DFT results

1. 4H-SiC, defect pair of scandium replacing silicon and interstitial carbon, at a cubic (k) Si lattice site, total spin moment 0 μB in the +3 charge state and 1 μB in the +2 charge state: DFT-r2SCAN (remark: the same atoms are lower as another defect; one charge is never the lowest (negative U); an unsure charge correction; one charge would lose its carrier to a band; such energies were too low in their lab check) vertical emission energy if radiative (electron capture at charge +3) 2.23 eV, vertical photoionization energy (hole release from charge +3) 0.37 eV
2. hydrogen interstitial (H_i) in amorphous In-W oxide with In:W = 5:1, 165-atom cell, configuration 3: HISS (remark: a learned potential made the glass; not checked against measurements) transition level below conduction band (+1/-1, between each charge's most stable site, counting only the hydride at -1) -0.22 eV, transition level below conduction band (+1/-1, between each charge's most stable site) 0.21 eV
3. a-SiO2 with 4.1 OH/nm², etch step (*O)2Si(OH)2 + HF(g) + NH3(g) → (*O)SiF(OH)2 + *OH + NH3(g) (HF breaking the Si-O back bond, with NH3 as the proton's relay), initial Si site coordination: 4 O at 1.60/1.63/1.64/1.64 Å, A_cell = 1.45 nm²: rev-vdW-DF2//r2SCAN+rVV10 (remark: not checked against measurements; a proton is already shared or passed in the adsorbed state; one patch of a glass that a learned potential made; one site of one small amorphous model; the surface is metastable, as it has a lower form) co-adsorption energy of both molecules before reaction (negative if bound) -1.81 eV
4. Ge(100)-(2×1), with one H on each dimer atom, band of the Ge-N stretch of N bonded to two C and Ge (mixed with the symmetric N-C stretch of CH3 bonded to N; one mode per cell) at the reacting site after the step Ge-H* + SiMe3(NMe2) → Ge-NMe2* + SiHMe3, 1.3 nm² cell: rev-vdW-DF2 (remark: not checked against measurements; the product may have lower forms) infrared intensity (per cell, field normal to the surface) 5.7 km/mol
5. Si0.5Ge0.5(100)(2×1) surface with one chlorine atom bonded to each end of every dimer, C atom (bonded to 2 C and N) of intact adsorbed aniline, at a coverage of 0.82/nm²: PBEsol ΔSCF on r2SCAN+rVV10 geometries (remark: not checked against measurements; one random arrangement of the alloy) core-level C 1s binding-energy shift (relative to C bonded to N and 2 C in gaseous aniline) 0.04 eV
6. non-crystalline Ga2O3, O atom (bonded to 3 Ga; 3.71 Å from the defect) at interstitial H (charge -1; as a hydroxyl; nearest metals Ga at 2.5 Å, Ga at 2.5 Å, Ga at 2.7 Å, Ga at 3.2 Å and Ga at 3.2 Å): DFT-r2SCAN (remark: not checked against measurements; a learned potential made the glass; metals trap two of the electrons; without the cell's charged background, about 0.2 eV higher per unit of positive charge; with the core hole its sign may differ) initial-state O 1s binding-energy shift (relative to its element's mean in the defect-free film) 0.00 eV, initial-state O 1s binding-energy shift (relative to the same atom without the defect) -0.05 eV
7. Ti substituting for W at the coincidence interface of tetragonal WSi2(110) with N-terminated TiN(111), one solute atom per 0.71 nm², matched at 4:9 surface cells, rotated by 0.2°, TiN strained by 1.2% and 0.4%: DFT-r2SCAN (remark: this method missed its lab check; an idealized interface, with no sites tried inside the TiN; the fracture surfaces are metastable) Rice-Wang change in the work of separation per solute atom (negative if embrittling) (solute on the TiN fracture surface) -1.58 eV, change in the work of separation per area (solute on the TiN fracture surface) -0.36 J/m²
8. K substituted at the Ru position in non-crystalline Ru37Ta37N26, averaged over the different sites: RPBE on r2SCAN geometries (remark: not checked against measurements; a learned potential made the glass; some hops differ from the host atom's; only 1 site gave a value; sites were chosen for an easy hop of the host's atom) binding energy to a neighbouring Ru vacancy (positive if they attract) 0.80 eV